Simulation summary

Task: estimate the r2SCAN + SOC result for electrons in Ca(OH)2 (space group P-3m1).
Answer: thermopower at 600 K for a doping level of 1e+18 cm⁻³ -494 uV/K, thermopower at 600 K for a doping level of 1e+19 cm⁻³ -298 uV/K and thermopower at 600 K for a doping level of 1e+20 cm⁻³ -125 uV/K

Task: estimate the HSE06 + SOC result for electrons in Sr3CaO4 (space group Cmmm).
Answer: thermopower at 600 K for a doping level of 1e+18 cm⁻³ -602 uV/K, thermopower at 600 K for a doping level of 1e+19 cm⁻³ -405 uV/K, thermopower at 600 K for a doping level of 1e+20 cm⁻³ -217 uV/K and thermopower at 600 K for a doping level of 1e+21 cm⁻³ -72 uV/K

Task: estimate the r2SCAN + SOC result for conduction electrons in bismuth tungsten oxide (space group Pca21, #29).
Answer: thermopower at 600 K for a doping level of 1e+18 cm⁻³ -625 uV/K, thermopower at 600 K for a doping level of 1e+19 cm⁻³ -427 uV/K, thermopower at 600 K for a doping level of 1e+20 cm⁻³ -233 uV/K and thermopower at 600 K for a doping level of 1e+21 cm⁻³ -70 uV/K

Q: What does r2SCAN + SOC give for holes in ZnH2Se2O8 (space group P21/c) (remark: The holes are so heavy that they may hop rather than move in bands, which the calculation assumes)?
A: The thermopower at 600 K for a doping level of 1e+18 cm⁻³ is 825 uV/K, the thermopower at 600 K for a doping level of 1e+19 cm⁻³ is 627 uV/K, the thermopower at 600 K for a doping level of 1e+20 cm⁻³ is 428 uV/K and the thermopower at 600 K for a doping level of 1e+21 cm⁻³ is 231 uV/K.

Task: estimate the HSE06 + SOC result for holes in palmierite-type tribarium phosphate.
Answer: thermopower at 600 K for a doping level of 1e+18 cm⁻³ 788 uV/K, thermopower at 600 K for a doping level of 1e+19 cm⁻³ 590 uV/K, thermopower at 600 K for a doping level of 1e+20 cm⁻³ 393 uV/K and thermopower at 600 K for a doping level of 1e+21 cm⁻³ 204 uV/K

Task: estimate the r2SCAN + SOC result for conduction electrons in scandium(III) carbonate (space group I213, #199) (remark: The electrons are so heavy that they may hop rather than move in bands, which the calculation assumes).
Answer: thermopower at 600 K for a doping level of 1e+18 cm⁻³ -869 uV/K, thermopower at 600 K for a doping level of 1e+19 cm⁻³ -671 uV/K, thermopower at 600 K for a doping level of 1e+20 cm⁻³ -472 uV/K and thermopower at 600 K for a doping level of 1e+21 cm⁻³ -274 uV/K

Q: What does r2SCAN + SOC give for holes in β-silver bismuth diselenide (remark: The undoped crystal's own electrons and holes change the coefficient by 10 μV/K or more up to 10¹⁸ per cm³ at 300 K, up to 10¹⁹ at 600 K and up to 10²⁰ at 900 K, and the second set's often at heavier doping and lower temperature too. Those values hang on the gap, and on giving electrons and holes the same relaxation time. r2SCAN usually makes a gap too narrow. HSE06 gives these bands a gap of 0.38 eV)?
A: The thermopower at 600 K for a doping level of 1e+18 cm⁻³ is 143 uV/K, the thermopower at 600 K for a doping level of 1e+19 cm⁻³ is 302 uV/K, the thermopower at 600 K for a doping level of 1e+20 cm⁻³ is 285 uV/K and the thermopower at 600 K for a doping level of 1e+21 cm⁻³ is 117 uV/K.

Task: estimate the r2SCAN + SOC result for holes in brannerite-type zinc metavanadate (space group C2/m, #12).
Answer: thermopower at 600 K for a doping level of 1e+18 cm⁻³ 717 uV/K, thermopower at 600 K for a doping level of 1e+19 cm⁻³ 518 uV/K, thermopower at 600 K for a doping level of 1e+20 cm⁻³ 322 uV/K and thermopower at 600 K for a doping level of 1e+21 cm⁻³ 143 uV/K